DFT results

[DD-r2SCANH] InSiS3 [P-31m], +3% uniaxial strain along [1-100], other dimensions held: calculated energy band gap = 2.44 eV
[PET-OMAD-S (machine-learned potential)] Pb3SnS3Te [Amm2]: lowest zone-center optical phonon frequency (negative if imaginary) = -76.35 cm-1
[OFR2] Ir3Si [I4/mcm], -3% equibiaxial strain in (110) (remark: doubtful: the average over energy may be far from the value at the Fermi level itself, and can even change the other way): N(E) within ~0.2 eV of EF = 0.620 states/eV per atom
[r2SCAN+D3(BJ)] W4Se6TeS [P1]: E_form = -0.49 eV atom⁻¹
[r²SCAN] SrLaPt2P2 [P-3m1], +1% equibiaxial strain in (0001): mean atomic volume = 21.9 A^3/atom
[r²SCAN] Y4Pt3Ga [Pmm2], +2% biaxial strain in (001), no Poisson relaxation: N(E) within ~0.2 eV of EF = 0.649 states/eV per atom, E(ε) − E(0) = 11.27 meV/atom, avg. in-plane stress (+ = tension) = 3.809 GPa
[TPSS] Ti3Ru [Fm-3m]: N(E) within ~0.2 eV of EF = 0.975 states/eV per atom, Fermi velocity averaged over the Fermi surface = 3.394 10⁵ m/s, spin polarization near the Fermi level = -12.07 %, largest on-site spin moment = 1.151 Bohr magnetons
[MACE-MPA-0 (machine-learned potential)] HfTa2Si2 [P4/mbm]: E_form = -0.62 eV atom⁻¹
[PBEsol] Hf4Nb4Mo [I4/mmm], on the lattice of Ta4Nb4Mo: N(E) within ~0.2 eV of EF = 1.379 states/eV per atom
[HSE06] CsAgCdTe2 [I-4m2]: E_form = -0.73 eV atom⁻¹
[Stillinger-Weber (force field)] HgZn4S2Se3 [R3m], -0.8% equibiaxial strain in (10-10): E(ε) − E(0) = 1.073 meV/atom, avg. in-plane stress (+ = tension) = -0.944 GPa
[r²SCAN] Mo3VSe3Te5 [P3m1]: N(E) within ~0.4 eV of EF = 0.127 states/eV per atom, spin polarization near the Fermi level = 23.92 %, largest on-site spin moment = 1.193 Bohr magnetons
[LDA] HfZrN2 [P-6m2], P-6m2 starting geometry: N(E) within ~0.2 eV of EF = 0.269 states/eV per atom
[MGGAC] C10H10O4S2 [P-1], 4 GPa: average electron effective mass = 1.33 m₀
[r²SCAN] Hf2Ta3As4 [Cm]: average distance from the As site to the atoms in its nearest-neighbour shell = 2.898 Å
[vdW-DF2] CsZnP [P-6m2], -0.8% uniaxial strain parallel to [1-100]: hole effective mass mh* harmonically averaged over directions = 0.218 m₀, E(ε) − E(0) = 0.411 meV/atom, stress along the uniaxial loading direction (positive for tension) = -0.568 GPa
[AM05+U] DyTlSe2 [R-3m] (remark: doubtful: the run may have ended in a false, metastable or unconverged electronic or spin state): calculated energy band gap = 0.00 eV
[PET-OMat-S+D3(BJ) (machine-learned potential)] C12H10Cl2HgN2O4 [P-1], -4.5% equibiaxial strain in (001): E(ε) − E(0) = 3.352 meV/atom, avg. in-plane stress (+ = tension) = -1.129 GPa
[PBEsol] Ba3Ga4Ge2 [C2/m], +0.75% equibiaxial strain in (001): mean atomic volume = 27.8 A^3/atom
[r2SCAN+D3(BJ)] α-tetrathiafulvalene (C6H4S4) [P21/c]: calculated lowest direct band-gap energy E_dir = 1.410 eV
[r²SCAN] GdScCu4 [Pmma] (remark: doubtful: it includes the strain energy of another functional's geometry): E − E(Pmna ordering) = -7.292 meV/atom
[r2SCAN-L] Rh5Au [P4/mmm]: calculated energy band gap = 0.00 eV
[PET-MAD-S 1.6 (machine-learned potential)] AgTiPt6 [P4/mmm] (remark: without LO-TO splitting): highest Γ-point phonon frequency = 247 cm-1
[MACE-MPA-0 (machine-learned potential)] CaPdP [P63/mmc]: bulk modulus K = 77 GPa